compound & case & functional & remark & harmonic wavenumber of the band's lowest mode [cm-1] & harmonic wavenumber of the band's highest mode [cm-1] \\
\hline
α-cristobalite SiO2(101) with 4.9 single silanols per nm² & band of the Si-O stretch of OH bonded to Si (mixed with the motion of the slab's own bonds; the lower in wavenumber of 2 such; 2 modes per cell) at the reacting site before the step O-HfCl3* + O → O-HfOCl2* + Cl (earlier: HfCl4 binds at O-H and loses Cl as HCl), 1.6 nm² cell & r2SCAN+rVV10 & such values missed their lab check in r2SCAN+rVV10 & 913 & 930 \\